DFT results

When a shorted capacitor of polar (Pca21) ZrO2 (001) between Ti-ended TiN(111) electrodes (8 cation planes thick, rock-salt TiN strained to fit the film, abrupt single-domain model, polarization counted from cubic fluorite, with 1 O added for each outermost cation at its top interface, polarized away from the top interface, planes counted from the interface that the polarization points away from) is calculated with r2SCAN+rVV10 (remark: not checked against measurements), the out-of-plane polar cation-anion offset in cation plane 1 is 0.27 Å, the out-of-plane polar cation-anion offset in cation plane 2 is 0.23 Å, the out-of-plane polar cation-anion offset in cation plane 3 is 0.24 Å, the out-of-plane polar cation-anion offset in cation plane 4 is 0.24 Å, the out-of-plane polar cation-anion offset in cation plane 5 is 0.25 Å and the out-of-plane polar cation-anion offset in cation plane 6 is 0.24 Å.
When a bilayer of WSiGeN4 (N-Ge-N-W-N-Si-N from the bottom) on MoSi2N4 in AbBcBbA CbBaBbC stacking (sites labeled bottom to top, uppercase for anions and lowercase for cations, strained to the same lattice parameter) is calculated with HSE06 on r2SCAN+rVV10 geometries (remark: not checked against measurements), the calculated band gap is 2.1 eV.
When Bi on Ti's site in tetragonal PbTiO3 (space group P4mm) (with the pure elements as reservoirs) is calculated with r2SCAN with HSE06 band edges (remark: not converged with the cell's size; not checked against measurements), the formation energy with Fermi level in mid gap is 7.41 eV and the most stable charge with Fermi level in mid gap is -1 e.
We ran HSE06 ΔSCF on r2SCAN geometries on the nitrogen-titanium pair (N_O–Ti_Hf) in HZO (space group Pc) (polar orthorhombic phase, Hf and Zr in alternate (001) planes, charge +3, on the O site with 2 Hf at 2.04 to 2.13 Å and 1 Zr at 2.17 Å, atom: N with 2 O at 1.45 Å, 1 Ti at 1.98 Å and 1 Hf at 2.35 Å, part of the defect) (remark: such values missed their lab check) and found that its core-level N 1s binding-energy shift (relative to N on O's site at charge -1) is 6.55 eV.
We ran r2SCAN+rVV10 on SiH3(NMe2) adsorbed on β-Si3N4(0001) with 6.0 Si-H and 6.0 NH per nm² (molecularly adsorbed at 0.67 per nm²) and found that its deformation energy of the surface is 0.01 eV, its deformation energy of the adsorbate is 0.01 eV, its interaction energy of the deformed adsorbate and surface is -0.50 eV and its nonlocal dispersion term of the adsorption energy is -0.28 eV.
When Zn on B's site in BN (space group F-43m) (charge +1, spin 1, about C3v symmetry, nucleus: B with 4 N at 1.56 to 1.57 Å, 2.78 Å from the atom with the most spin, mean of 6 alike) is calculated with DD-PBE0 on HSE06 geometries, the isotropic ¹¹B hyperfine coupling a is -1.77 MHz, the axial ¹¹B hyperfine coupling b (A∥ = a + 2b) is 0.24 MHz, the quadrupole coupling eQVzz/h of ¹¹B is -0.12 MHz and the net spin on the atom (in its Voronoi cell) is -0.002 electrons.
When gas-phase silyl group transfer between SiBr4 and SiH2Cl2 producing SiHCl2SiBr3 and HBr is calculated with transition-state theory with Eckart tunneling on PBE0-D3(BJ)//ωB97X-D3(BJ) (remark: not checked against measurements), the log10 of the rate constant in cm³ molecule⁻¹ s⁻¹ (100 °C, high-pressure limit) is -46.6, the log10 of the rate constant in cm³ molecule⁻¹ s⁻¹ (200 °C, high-pressure limit) is -39.8, the log10 of the rate constant in cm³ molecule⁻¹ s⁻¹ (300 °C, high-pressure limit) is -35.3 and the log10 of the rate constant in cm³ molecule⁻¹ s⁻¹ (400 °C, high-pressure limit) is -32.1.
We ran HSE06//r2SCAN+rVV10 on the removal of one surface atom as GeCl4(g) on H-terminated Ge(110) (one H per top Ge atom) with 4.4 HCl per nm² adsorbed (1.36 nm² surface cell) (remark: not checked against measurements; a rebuilt layer, which a real surface needn't reach; an upper bound) and found that its removal energy (at the easiest site found, with any ligands taken from the surface) is 1.41 eV.
We ran rev-vdW-DF2 on the reaction Mo(CH2CHCH2)Cp(CO)2* → Mo(CH2CHCH)Cp(CO)2* + H* on Mo(110) precovered with 9.1 NH per nm² (surface cell area 1.75 nm²) (remark: the layer has a lower arrangement that the search missed; the layer rearranges into a higher form than its reference, and a lower one may exist) and found that its C-H distance in the transition state (breaking bond) is 1.44 Å, its magnitude of the transition state's imaginary frequency (rigid slab) is 1048 cm-1, its net Bader charge on the adsorbate in the transition state is -2.90 e and its zero-point correction to the forward barrier is -0.14 eV.
When an O atom (bonded to 3 Ga; 3.91 Å from the defect) at interstitial H (charge -1; as a hydroxyl; nearest metals Ga at 2.4 Å, In at 2.7 Å, Ga at 2.8 Å, Ga at 3.1 Å and Ga at 3.2 Å) in amorphous In-Ga mixed oxide with a molar In-to-Ga ratio of 1:2 is calculated with r2SCAN (remark: not checked against measurements; a learned potential made the glass; metals trap two of the electrons, and in HSE06 such forms are almost never as stable as charge +1; includes a lasting rearrangement of the glass; without the cell's charged background, about 0.2 eV higher per unit of positive charge; with the core hole its sign may differ), the initial-state O 1s binding-energy shift (relative to its element's mean in the defect-free film) is 0.72 eV and the initial-state O 1s binding-energy shift (relative to the same atom without the defect) is 0.48 eV.
When the gas-phase oxidative-addition pathway from Pt(CH2CHCH2)2 + HCl to PtH(CH2CHCH2)2Cl is calculated with PBE0-D3(BJ)//ωB97X-D3(BJ) (remark: the same calculation in ωB97M-V missed its lab check on activation energies), the activation enthalpy at 298 K (from separated reactants, singlet path) is 79.6 kJ/mol.
When the etch step (*O)(*Si)(*SiCl)SiCl + Cl2(g) → (*O)(*SiCl)SiCl2 + *SiCl (Cl2 breaking the Si-Si back bond; O inserted in one of its back bonds) on Si(100)(2×1) with two Cl atoms per dimer (one on each Si) (1.18 nm² surface cell) is calculated with r2SCAN+rVV10, the zero-point correction to the reaction energy (from the separated reactants to the product) is 0.05 eV.
We ran ωB97M-V/C-PCM//B3LYP-D4 with no outer waters and a literature proton hydration energy on the acid dissociation [Ti(C3H3O4)2(OH)2(H2O)] ⇌ [Ti(C3H2O4)2(OH)(H2O)]⁻ + H2O + H⁺ in aqueous solution (ligand, in any protonation state: malonate) (remark: the same calculation in ωB97M-V/SMD missed its lab check) and found that its pKa at 25 °C is -5.4.
We ran HSE06 on O_i near the a-HfO2/a-InGaZnO4 interface (position 3.8 Å into a-HfO2 from interface 1, 3 Hf nearest neighbours at charge +2, 1 Ga + 2 Hf + 1 In nearest neighbours at charge -2) (remark: one site in one model; the defect moves or rebonds away from this site; this method missed its lab check) and found that its isotropic O-17 hyperfine coupling of the atom with the most spin (charge state -1) is -60.7 MHz.
When the band of the rock of CH3 bonded to N (the 3rd highest in wavenumber of 3 such; 2 modes per cell) at the reacting site before the step O-Hf(C5H5)(NMe2)(OH)* + H2O → O-Hf(C5H5)(OH)2* + HNMe2 (earlier: HfCp(NMe2)3 binds at O-H and loses NMe2 as HNMe2, then H2O replaces the grafted group's NMe2 with OH, releasing HNMe2) on α-cristobalite SiO2(101) with a single-silanol density of 4.9 nm⁻² (cell area 1.6 nm²) is calculated with rev-vdW-DF2 (remark: such values missed their lab check in r2SCAN+rVV10), the harmonic wavenumber (intensity-weighted mean) is 1046 cm-1.
We ran PBEsol on tungsten-vacancy-assisted migration of tungsten-site nickel in tungsten (path: the lowest for long-range travel) and found that its migration barrier is 1.59 eV.